DFT results

## La2MnPt3As4 (P-4m2), neutral Pt-on-As antisite (site 3 of 3), 30-atom cell
PBEsol+DMFT results
remark: not the ground state
largest paramagnetic-state d-shell local moment at long times: 3.603 μ_B
largest unscreened (instantaneous) d-shell local moment: 3.737 μ_B

## O14 Pb1 Sr1 Ti6 (Pm, monoclinic)
r2SCAN meta-GGA results
average nearest-neighbor distance around Pb (CN = 5): 2.484 Å
average nearest-neighbor distance around Sr (CN = 5): 2.534 Å

## Ag1 Ga1 Se3 Zn1 (Cm, monoclinic), (010) slab, 8.0 Å thick film
DFT (PBEsol) results
calculated band gap: 1.5 eV

## Zr4AuIn3 (P4/mmm), Na substituting for Zr (next to 8 In and 4 Zr), 1 in 16
r2SCAN meta-GGA results
density of states within about 0.4 eV of the Fermi energy: 0.621 states/eV per atom